Simulation summary

Hg3NaK4F12 (Im-3m) by DFT (r2SCAN) => g(EF) 0.26 per eV per atom
Pt3PdW2 (Pmm2) by DFT (r2SCAN) => g(EF) 0.54 per eV per atom
Sr3Al11 (Immm) by DFT (r2SCAN) => g(EF) 0.38 per eV per atom
Mn8Ge (Fmmm) by DFT (r2SCAN) => g(EF) 0.58 per eV per atom
Fe6TiSi5 (Immm) by DFT (r2SCAN) => g(EF) 0.040 per eV per atom
Sr2Pd6ZnAs (C2/m) by DFT (r2SCAN) => g(EF) 0.32 per eV per atom
Ta2YbBa3O9 (P-3m1) by DFT (r2SCAN) => g(EF) 0.24 per eV per atom
Zn4La3Si4 (Immm) by DFT (r2SCAN) => g(EF) 0.33 per eV per atom